{"formula": "Sr4GeBi", "sg": "C2/c", "xc": "r²SCAN", "Sr–Ge nearest-neighbor distance [Å]": 3.24, "Sr–Bi nearest-neighbor distance [Å]": 3.48}
{"formula": "Y2CuIn", "sg": "P4/mmm", "xc": "r²SCAN", "Y–Cu nearest-neighbor distance [Å]": 3.02, "Y–In nearest-neighbor distance [Å]": 3.26}
{"formula": "LaCoNiH6", "sg": "P-6m2", "xc": "r²SCAN", "Co–H nearest-neighbor distance [Å]": 1.64, "Ni–H nearest-neighbor distance [Å]": 1.65, "La–H nearest-neighbor distance [Å]": 2.52}
{"formula": "HfCuZn2", "sg": "Cmcm", "xc": "r²SCAN", "Cu–Zn nearest-neighbor distance [Å]": 2.42, "Hf–Cu nearest-neighbor distance [Å]": 2.82}
{"formula": "HfIn2MnO6", "sg": "R3", "xc": "r2SCAN+U", "Hf–O nearest-neighbor distance [Å]": 2.04, "In–O nearest-neighbor distance [Å]": 2.12, "Mn–O nearest-neighbor distance [Å]": 2.12}
{"formula": "Pt8Rh2V", "sg": "C2/m", "xc": "r²SCAN", "V–Pt nearest-neighbor distance [Å]": 2.69, "Pt–Pt nearest-neighbor distance [Å]": 2.70, "Rh–Pt nearest-neighbor distance [Å]": 2.73}
{"formula": "InTi4MgC2", "sg": "P-6m2", "xc": "r²SCAN", "Ti–C nearest-neighbor distance [Å]": 2.11, "Ti–In nearest-neighbor distance [Å]": 3.03, "Mg–Mg nearest-neighbor distance [Å]": 3.11}
{"formula": "TiTaSe4", "sg": "P2/m", "xc": "r2SCAN+rVV10", "Ti–Se nearest-neighbor distance [Å]": 2.56, "Ta–Se nearest-neighbor distance [Å]": 2.57}
{"formula": "FeSr2SbO6", "sg": "P-1", "xc": "r2SCAN+U", "Sb–O nearest-neighbor distance [Å]": 1.98, "Fe–O nearest-neighbor distance [Å]": 2.01, "Sr–O nearest-neighbor distance [Å]": 2.54}
{"formula": "KPb4S5", "sg": "C2/m", "xc": "r2SCAN+rVV10", "Pb–S nearest-neighbor distance [Å]": 2.84, "K–S nearest-neighbor distance [Å]": 3.07}
{"formula": "SnMgSr", "sg": "Pnma", "xc": "r²SCAN", "Mg–Sn nearest-neighbor distance [Å]": 2.96, "Sr–Sn nearest-neighbor distance [Å]": 3.42}
{"formula": "Cs3PbMn2Cl9", "sg": "P-3m1", "xc": "r2SCAN+U+rVV10", "Mn–Cl nearest-neighbor distance [Å]": 2.52, "Pb–Cl nearest-neighbor distance [Å]": 2.82, "Cs–Cl nearest-neighbor distance [Å]": 3.68}